crystal, symmetry, method, result, measured
SnGeSbTe, R-3m, r2SCAN+rVV10, density ρ 6.40 g/cm^3; cohesive energy Ec 3.24 eV per atom; total DOS at the Fermi energy 0.349 per eV per atom, -
LaZr2N3, P63/mmc, r²SCAN, density ρ 7.34 g/cm^3; energy above the convex hull of competing phases 18 meV per atom; cohesive energy Ec 6.76 eV per atom; total DOS at the Fermi energy 0.27 per eV per atom, -
BaSc35As25S10, Pmm2, r²SCAN, density ρ 4.52 g/cm^3; energy above the convex hull of competing phases 24 meV per atom; cohesive energy Ec 5.17 eV per atom; total DOS at the Fermi energy 0.26 per eV per atom, -
vanadium(V) oxide (V2O5), P21/c, r2SCAN+U, density ρ 3.22 g/cm^3; energy above the convex hull of competing phases 12 meV per atom, V2O5 (Pmmn): density = 3.357 g/cm³
beryllium silicate (Be2SiO4), R-3, r²SCAN, density ρ 2.96 g/cm^3; energy above the convex hull of competing phases -17 meV per atom; cohesive energy Ec 6.36 eV per atom, "density = 3 g/cm³ (phenazite, 298 K)"
NaCa7W8O31F, P1, r2SCANh, density ρ 6.12 g/cm^3, -
ZnNiSi2O6, C2/c, r2SCAN+U, density ρ 4.26 g/cm^3; energy above the convex hull of competing phases 11 meV per atom, -
SrBi3, Pm-3m, r2SCAN+rVV10, density ρ 9.38 g/cm^3; energy above the convex hull of competing phases 35 meV per atom; cohesive energy Ec 2.91 eV per atom; total DOS at the Fermi energy 0.42 per eV per atom, -
Tl31Cu(P2O7)8, P3, r²SCAN, density ρ 7.37 g/cm^3; energy above the convex hull of competing phases 17 meV per atom; cohesive energy Ec 4.48 eV per atom, -
Na7Ca3Mo6O25, P-6, r2SCAN+U, density ρ 3.26 g/cm^3; energy above the convex hull of competing phases 85 meV per atom, -
Sc3CoPt2, Cmmm, r²SCAN, density ρ 9.45 g/cm^3; energy above the convex hull of competing phases 2 meV per atom; cohesive energy Ec 5.70 eV per atom; total DOS at the Fermi energy 0.42 per eV per atom, -
KMg6Hf11Cd3ZnB30, P31m, r²SCAN, density ρ 7.15 g/cm^3; energy above the convex hull of competing phases 59 meV per atom; cohesive energy Ec 5.90 eV per atom; total DOS at the Fermi energy 0.12 per eV per atom, -
monoclinic lanthanum tantalate, -, r²SCAN, density ρ 7.78 g/cm^3; energy above the convex hull of competing phases -54 meV per atom; cohesive energy Ec 7.40 eV per atom, -
Th5Be4Ga2Ge2Si3, P-6m2, r²SCAN, density ρ 8.07 g/cm^3; energy above the convex hull of competing phases 35 meV per atom; cohesive energy Ec 5.15 eV per atom; total DOS at the Fermi energy 0.20 per eV per atom, -
BaLuHO2, P3221, r²SCAN, density ρ 7.27 g/cm^3; energy above the convex hull of competing phases 0 meV per atom; cohesive energy Ec 5.57 eV per atom, -
niobium oxide arsenate (NbAsO5), P-1, r²SCAN, density ρ 5.56 g/cm^3; energy above the convex hull of competing phases 90 meV per atom; cohesive energy Ec 5.38 eV per atom, -
Re3N, P-6m2, r²SCAN, density ρ 19.46 g/cm^3; cohesive energy Ec 6.96 eV per atom; total DOS at the Fermi energy 0.418 per eV per atom, -
CsAsSeS5, Pmn21, r2SCAN+rVV10, density ρ 3.18 g/cm^3; energy above the convex hull of competing phases 40 meV per atom; cohesive energy Ec 3.12 eV per atom, -
MgC2, P42/mnm, r²SCAN, density ρ 2.10 g/cm^3; energy above the convex hull of competing phases 310 meV per atom; cohesive energy Ec 5.34 eV per atom, density = 2.1 g/cm³ (tetragonal)
PtTi14As7Te14, R-3, r²SCAN, density ρ 6.43 g/cm^3; energy above the convex hull of competing phases 37 meV per atom; cohesive energy Ec 4.30 eV per atom; total DOS at the Fermi energy 0.47 per eV per atom, -
Ag2CdSiTeS3, Cm, r²SCAN, density ρ 4.98 g/cm^3; energy above the convex hull of competing phases 72 meV per atom; cohesive energy Ec 3.28 eV per atom, -
UPt2Si2, P4/nmm, r²SCAN, density ρ 12.97 g/cm^3; energy above the convex hull of competing phases -102 meV per atom; cohesive energy Ec 6.21 eV per atom; total DOS at the Fermi energy 0.48 per eV per atom, -
La2NiGaO6, C2/m, r2SCAN+U, density ρ 7.15 g/cm^3; energy above the convex hull of competing phases 27 meV per atom, -
AuThN, P4/nmm, r²SCAN, density ρ 12.07 g/cm^3; energy above the convex hull of competing phases -13 meV per atom; cohesive energy Ec 6.14 eV per atom; total DOS at the Fermi energy 0.03 per eV per atom, -